Simulation summary

At the PET-OMAD-S (machine-learned potential) level, orthorhombic Ti$_5$ReMo$_2$ [Pmm2, no. 25] shows a volume of 15.7 A^3/atom. At the HISS level, a tetragonal Mo$_4$Cr(110) slab [I4/m, no. 87] (14.6 Å film) shows a density of states N(E) averaged over approximately E$_F$ ± 0.2 eV of 0.539 states/eV per atom. At the PBEsol level, a tetragonal Ba$_2$O(100) slab [P4/nmm, no. 129] (12.6 Å film) shows a calculated bandgap of 0.00 eV. According to PET-MAD-S 1.6 (machine-learned potential), hexagonal InSn [P$\bar{6}$m2, no. 187] (remark: doubtful: it relaxed to a cell whose proportions differ from the given one's by over 8%) has an E$_f$ of 0.13 eV/atom.